First-principles data

Si substituting for Ni at the (111)[1-10] Σ3 symmetric tilt grain boundary in fluorite-type NiSi2 (1 antisite/0.88 nm²) was studied in r2SCAN (remark: not checked against measurements), where its segregation energy from a substitutional site in bulk NiSi2 (negative if bound) (most stable site) equals -0.99 eV.
Si substituting for Ni at the metastable form of the coincidence interface of Si-terminated NiSi2(111) with O-terminated α-quartz SiO2(0001) (Γ = 1/0.88 nm⁻² (antisite atoms), 7:4 surface-cell registry, azimuthal rotation 19.1°, SiO2 strained 2.4% and 2.4%) was studied in RPBE (remark: not checked against measurements; an idealized interface, with no sites tried inside the SiO2; the partner has distorted; the clean interface may be only metastable), where its segregation energy from a substitutional site in bulk NiSi2 (negative if bound) (most stable site) equals -2.29 eV.